First-principles data

Within optB88-vdW, BaMn2P2 in I4/mmm is found to have a shear modulus of a randomly oriented polycrystal of 39.1 GPa, a Young's modulus (isotropic average) of 95.4 GPa, a ν_iso of 0.221, an elastic stiffness c11 of 119 GPa, an elastic stiffness c12 of 24.7 GPa and an elastic stiffness c13 of 34.2 GPa.